Crystal & Case & Functional & Remark & Result \\
\hline
surface-hydroxylated m-HfO$_{2}$($\bar{1}$11) (2.3 OH_t and 2.3 OH_br per nm²) & Sn atom (in C8H25N4Sn; bonded to 4 N, and to 2 O of the surface) of reacted Sn(NMe2)4 (turned into C8H25N4Sn (with H from the slab, on Hf and O)), 0.76 nm⁻² coverage & r2SCAN+rVV10 & other products may be lower & shortest Sn–N bond 2.07 Å; d$_{max}$(Sn–N) 2.47 Å; length of the shortest bond from tin to surface oxygen 2.10 Å; maximum Sn–O bond distance to the substrate 2.23 Å; perpendicular height above the outermost heavy atom of the adsorbate-free substrate 1.1 Å \\
a-InGaZnO$_{4}$ with OH coverage of 6.9 nm⁻² & Sn atom (bonded to 4 N, and to O of the surface) of intact adsorbed Sn(NMe2)4, 0.86 nm⁻² coverage & r2SCAN+rVV10 & one small patch, and a learned potential made the glass; the surface is metastable, as it has a lower form; at best metastable, as a reacted form is lower & shortest Sn–N bond 2.09 Å; d$_{max}$(Sn–N) 2.16 Å; interatomic distance of the Sn-O bond (adsorbate to substrate) 2.16 Å; perpendicular height above the outermost heavy atom of the adsorbate-free substrate 0.8 Å \\
(2×1)-reconstructed Si(100) surface with each dimer atom capped by one H & Sn atom (in C6H18N3Sn; bonded to 3 N, and to Si of the surface) of reacted Sn(NMe2)4 (split into C6H18N3Sn (on Si) and C2H6N (on Si)), 0.85 nm⁻² coverage & r2SCAN+rVV10 & other products may be lower & shortest Sn–N bond 2.03 Å; d$_{max}$(Sn–N) 2.07 Å; interatomic distance of the Sn-Si bond (adsorbate to substrate) 2.62 Å; perpendicular height above the outermost heavy atom of the adsorbate-free substrate 2.7 Å \\